First-principles data

Compound; Space group; Functional; Result
TaNbRuRh; I-4m2; DFT-r2SCAN; "partial DOS of Ta 5d states at EF per eV and Ta atom 1.15; partial DOS of Nb 4d states at EF per eV and Nb atom 1.26; partial DOS of Ru 4d states at EF per eV and Ru atom 0.61; partial DOS of Rh 4d states at EF per eV and Rh atom 0.69"
trigonal Cs3Na2LaF9; P-3m1; DFT-r2SCAN; "partial DOS of La 5d states at EF per eV and La atom 0.002; partial DOS of La 4f states at EF per eV and La atom 0.009; partial DOS of F 2p states at EF per eV and F atom 0.75"
orthorhombic AgAu3Sn2; Cmcm; DFT-r2SCAN; "partial DOS of Ag 4d states at EF per eV and Ag atom 0.037; partial DOS of Au 5d states at EF per eV and Au atom 0.093; partial DOS of Sn 5s states at EF per eV and Sn atom 0.071; partial DOS of Sn 5p states at EF per eV and Sn atom 0.54"
cubic MoAl12; Im-3; DFT-r2SCAN; "partial DOS of Mo 4d states at EF per eV and Mo atom 0.47; partial DOS of Al 3p states at EF per eV and Al atom 0.19"
tetragonal CeC2; I4/mmm; DFT-r2SCAN; "partial DOS of Ce 5d states at EF per eV and Ce atom 0.44; partial DOS of Ce 4f states at EF per eV and Ce atom 1.22; partial DOS of C 2p states at EF per eV and C atom 0.14"
orthorhombic Fe5Ga3Sn2; Cmcm; DFT-r2SCAN; "partial DOS of Fe 3d states at EF per eV and Fe atom 0.67; partial DOS of Ga 4s states at EF per eV and Ga atom 0.050; partial DOS of Ga 4p states at EF per eV and Ga atom 0.21; partial DOS of Sn 5s states at EF per eV and Sn atom 0.032; partial DOS of Sn 5p states at EF per eV and Sn atom 0.20"
orthorhombic ScPd3Zn2; Cmmm; DFT-r2SCAN; "partial DOS of Sc 3d states at EF per eV and Sc atom 0.34; partial DOS of Pd 4d states at EF per eV and Pd atom 0.094; partial DOS of Zn 3d states at EF per eV and Zn atom 0.006"
orthorhombic Hf3Ga2Sb; Pbcm; DFT-r2SCAN; "partial DOS of Hf 5d states at EF per eV and Hf atom 0.70; partial DOS of Ga 4s states at EF per eV and Ga atom 0.029; partial DOS of Ga 4p states at EF per eV and Ga atom 0.18; partial DOS of Sb 5s states at EF per eV and Sb atom 0.011; partial DOS of Sb 5p states at EF per eV and Sb atom 0.086"
orthorhombic BaAuF; Cmcm; r²SCAN+rVV10; "partial DOS of Ba 5d states at EF per eV and Ba atom 0.048; partial DOS of Au 5d states at EF per eV and Au atom 0.003; partial DOS of F 2p states at EF per eV and F atom 0.004"
tetragonal Nb5Pd2; I4/mmm; DFT-r2SCAN; "partial DOS of Nb 4d states at EF per eV and Nb atom 0.95; partial DOS of Pd 4d states at EF per eV and Pd atom 0.22"
monoclinic Ag3SnI2F6; C2/m; DFT-r2SCAN; "partial DOS of Ag 4d states at EF per eV and Ag atom 0.60; partial DOS of Sn 5s states at EF per eV and Sn atom 0.005; partial DOS of Sn 5p states at EF per eV and Sn atom 0.015; partial DOS of I 5p states at EF per eV and I atom 1.34; partial DOS of F 2p states at EF per eV and F atom 0.067"
monoclinic Ni4RuPt3; C2/m; DFT-r2SCAN; "partial DOS of Ni 3d states at EF per eV and Ni atom 1.49; partial DOS of Ru 4d states at EF per eV and Ru atom 0.84; partial DOS of Pt 5d states at EF per eV and Pt atom 0.64"